Calculated properties

When MoRu2IrAl2 (space group I4mm, No. 107) is calculated with DFT-PBEsol (remark: doubtful), the mixing enthalpy with respect to P4/mmm MoIr3Al2 and P4/mmm MoRu3Al2 is -20.38 meV/atom.